Simulation summary

Crystal, Space group, Functional, Calculated energy band gap [eV]
Sr₃Co(CN)₃, "P6₃/m, #176", HSE06, 1.69
Cs6ZnCoO5, Cm, HSE06, 2.65